Simulation summary

We ran DFT-LDA on zinc-blende GaN in F-43m (at 1.5 GPa) and found that its relative enthalpy ΔH vs. the P63/mmc polymorph is -487.9 meV/atom.